DFT results

compound & system & method & remark & quadrupole coupling C_Q of ¹⁷O [MHz] & field-gradient asymmetry η \\
\hline
a-In-Zn-O (cation ratio In:Zn = 1:1) & O atom (bonded to 3 In and 1 Zn; 3.78 Å from the defect) at interstitial H (charge -1; as a hydroxyl; nearest metals Zn at 2.4 Å, Zn at 2.5 Å, In at 2.5 Å, In at 2.6 Å and In at 2.7 Å) & r2SCAN & such values missed their lab check; a learned potential made the glass; it may ionize in a larger cell; metals trap two of the electrons, and in HSE06 such forms are almost never as stable as charge +1; includes a lasting rearrangement of the glass & 1.90 & 0.24 \\
a-InGaZnO (In:Ga:Zn = 1:2:1) & O atom (of a hydroxyl; neighbours In at 2.12 Å (which has 6 O), In at 2.31 Å (6 O); H at 0.967 Å; 0.97 Å from the defect) at interstitial H (charge +1; as a hydroxyl; nearest metals In at 2.7 Å, Ga at 2.9 Å, In at 2.9 Å, Ga at 3.2 Å and Ga at 3.3 Å) & HSE06 on r2SCAN geometries & such values missed their lab check; a learned potential made the glass; includes a lasting rearrangement of the glass & -6.64 & 0.24 \\